N12 gives CaMgCo3O8 in Cm (remark: doubtful: it includes the strain energy of another functional's geometry) an energy of mixing ΔE_mix (reference states: Ca2Co3O8 and Mg2Co3O8, both in space group C2/m) of 18.29 meV/atom.